formula; system; functional; remark; log10 of the uptake rate on Mo(110) over that on ZrO2 (250 °C); log10 of the uptake rate on Mo(110) over that on ZrO2 (400 °C); log10 of the uptake rate on Mo(110) over that on ZrO2 (550 °C)
bare Mo(110) versus hydroxylated monoclinic ZrO2(-111), with 4.5 bridging OH per nm²; "initial uptake of MoO2Cl2 after the inhibitor 3-hexyne (100 Pa; a layer with a one-molecule gap in each cell wherever it stays), precursor at 10 Pa"; transition-state theory on rev-vdW-DF2//r²SCAN+rVV10 (no better than guessing on published processes); "this method missed its lab check on sticking probabilities; first steps on ideal surfaces, not a film's selectivity; this approach missed its lab check on selectivity; uptake on Mo(110) may be too high; uptake on ZrO2 is rough"; 0.0; 0.0; 0.0